First-principles data

1. MgCd3S4 [P21/m]: GGA-PBEsol unit-cell parameter a 6.558 Å, unit-cell parameter b 3.787 Å, lattice parameter c 12.56 Å, D_calc 5.296 g cm⁻³, nearest-neighbor distance averaged over all atoms 2.656 Å, lattice parameter β (conventional cell) 99.98 deg